DFT results

DFT-r2SCAN predicts that Ru diffusion along the fcc Cu Σ3[1-10](111) STGB (remark: this method missed its lab check) has an energy of the substitutional Ru above the most stable state of Ru there of 0.00 eV and an energy of the pair of substitutional Ru and a vacancy on Cu sites above the most stable state of Ru there of 1.16 eV.
RPBE predicts that Ru diffusion in bulk fcc Rh (remark: the same calculation in r2SCAN missed its lab check) has an energy of the substitutional Ru above the most stable state of Ru there of 0.00 eV.